HISS predicts that a regular Ge-Ge bond site in the near-interface region of Ge(001) with a nitrided GeO$_{2}$ dielectric (site with 3 Ge and 1 O neighbors in amorphous GeO$_{2}$, 0.1 Å away from interface 2) (remark: one site in one model; one charge is only metastable; the same calculation in HSE06 missed its lab check) has a thermodynamic transition level ε(0/-2) relative to the Ge valence band maximum of 1.64 eV.